DFT results

| Compound | System | Method | Remark | Sn 3d core-level shift relative to the perfect crystal [eV] | Sn 3d BE shift due to initial-state effects, relative to the perfect lattice [eV] | Final-state relaxation contribution to the Sn 3d BE shift from the perfect-lattice value [eV] |
|---|---|---|---|---|---|---|
| tetragonal rutile SnO2 | gallium-vacancy pair (Ga(Sn)–V(O)), charge +1, atom: Sn with 5 O at 1.97 to 2.04 Å, 2.3 Å from the defect | r2SCAN ΔSCF | such values missed their lab check, which had only other elements | 0.88 | 0.97 | -0.09 |